We ran TASK on ZnSiSe$_{3}$ (space group R$\bar{3}$) and found that its electron band mass is 0.50 m0.
When CsLi2N (space group P1) is calculated with r2SCAN, the electron band mass is 0.29 m0.
When YTaN2O (space group Ima2) is calculated with PBEsol, the electron band mass is 0.46 m0.
We ran PBEsol on barium antimonate (space group Pbam) and found that its electron band mass is 0.27 m0.
When AuCa$_{2}$P (space group Fm$\bar{3}$m) is calculated with PBEsol (remark: doubtful: the gap is so narrow that the bands may be inverted), the electron band mass is 0.13 m0.
We ran SCAN+rVV10 on NaH$_{2}$I (space group P2$_{1}$/m) and found that its electron band mass is 0.53 m0.
We ran HSE06 on ScInN2 (space group P4/nmm) and found that its electron band mass is 0.35 m0.
We ran PBEsol on lithium barium fluoride (space group Pm$\bar{3}$m) and found that its electron band mass is 0.57 m0.
When Cs5HBr4 (space group I4/m) is calculated with r2SCAN, the electron band mass is 0.66 m0.
When Sr2Si2As3P (space group C2) is calculated with HSE06 (remark: doubtful), the electron band mass is 0.38 m0.
We ran BLYP on Sr2H3Br (space group P-3m1) (remark: doubtful) and found that its electron band mass is 0.70 m0.
When CaKCsH$_{4}$ (space group I4mm) is calculated with r2SCAN, the electron band mass is 0.79 m0.